* 3C-carborundum (space group F$\bar{4}$3m), boron–aluminum complex (B$_{C}$–Al$_{Si}$), 3C polytype, charge -1, spin 1/2, about C3v symmetry, nucleus: Si with 4 C at 1.87 to 1.89 Å, 4.66 Å from the atom with the most spin, mean of 3 alike: DD-PBE0 on HSE06 geometries (remark: the isotropic part lacks core polarization) ²⁹Si a$_{iso}$ -5.01 MHz, anisotropic HF interaction constant b for ²⁹Si (defined by A∥ = a + 2b) -1.18 MHz
* elemental silicon-I, manganese–gold complex (Mn$_{i}$–Au$_{Si}$), charge +1, spin 3/2, about C3v symmetry, nucleus: Si with 4 Si at 2.35 to 2.42 Å and 1 Mn at 2.77 Å, 2.77 Å from the atom with the most spin, mean of 3 alike: DD-PBE0 on HSE06 geometries (remark: may be spin-contaminated; sensitive to the k-mesh; the isotropic part lacks core polarization) ²⁹Si a$_{iso}$ -4.22 MHz, anisotropic HF interaction constant b for ²⁹Si (defined by A∥ = a + 2b) -1.64 MHz